Calculated properties

Formula & Symmetry & System & Method & Remark & Result & experimental value \\
\hline
NbTaLi$_{2}$O$_{6}$ & R3 & neutral Ta monovacancy (VTa), 40-atom cell & AM05 & - & calculated widest gap near the Fermi level 2.691 eV; calculated gap between filled and empty levels 0.000 eV & - \\
CaLiSb & P4/nmm & Sn on the Sb site (SnSb), under +1% of biaxial strain in the (001) plane (on the ordered crystal's own axes), 1 in 8 & LDA & doubtful: it includes the strain energy of another functional's geometry & substitution energy 1.4 eV & - \\
AlAgCs$_{2}$Cl$_{6}$ & Fm$\bar{3}$m & Ge on the Al site (GeAl), 1 in 4 & r2SCAN & - & lattice constant a 10.27 Å; mean distance from the doped site to its 6 nearest neighbours 2.509 Å; change in volume per atom 1.112 % & - \\
BiSbS3 & - & sheet & PBE & - & electron effective mass 0.16 m_e & - \\
Cd4ZnHgTe6 & Pm & - & PET-OMAD-S (machine-learned potential) & - & formation energy -0.3 eV/atom & - \\
Ti3Cr2MoN6 & P-6 & - & AM05 & - & largest spin moment on one atom 0.105 μB & - \\
moly disulfide & - & 2D sheet & HSE03 & - & electron affinity 4.1 eV & - \\
delta-WN & P-6m2 & (11-20) surface, 10.0 Å film & WC & - & density of states within about 0.2 eV of the Fermi level 0.478 states/eV per atom & - \\
L10 FePt & - & neutral H interstitial (H$_\text{i}$), 32-atom cell, Pt-rich & rSCAN & not the ground state; doubtful: it includes the strain energy of another functional's geometry & formation energy 0.8 eV & - \\
Ga$_{3}$In$_{4}$As$_{7}$ & P1 & neutral As monovacancy (VAs) (next to 2 Ga and 2 In), 28-atom cell, from the pure elements & AM05 & doubtful: it includes the strain energy of another functional's geometry & formation energy 2.6 eV & - \\
W2Mo3 & C2/m & (100) surface, 6.4 Å film & EAM (force field) & - & surface energy 2.5 J/m2 & - \\
rhombohedral elemental bismuth & - & (0001) facet, 7.8 Å film & PBE & - & work function 4.2 eV & Bi (R-3m): work function = 4.22 eV (relatively uncertain value, photoemission) \\